Crystal; Space group; System; Method; Energy difference ΔE with respect to the unstrained lattice [meV per atom]; avg. in-plane stress (+ = tension) [GPa]
AgCu3Ni2Sn2; Pm, #6; biaxially strained by +2% in the (001) plane, cell otherwise fixed; SevenNet-l3i5 (machine-learned potential); 8.857; 4.560